Computed values

Task: estimate the r2SCAN result for the (100) surface plane of monoclinic ordered PtSnSe₀.₅S₀.₅ (P2₁).
Answer: surface energy σ 0.57 J/m²

Task: estimate the r2SCAN result for orthorhombic Y₃Ni₂Be₂Si₄ (Immm).
Answer: E_f -0.76 eV per atom

Q: What does HSE06 give for PbSn2O6 (P321)?
A: The computed minimum vertical gap between the valence and conduction bands is 1.61 eV and the computed E_g^SOC is 1.59 eV.

Q: What does r2SCAN give for tetragonal SrNd₂B₁₅H₂ (P4/mmm)?
A: The E_f is -0.53 eV per atom.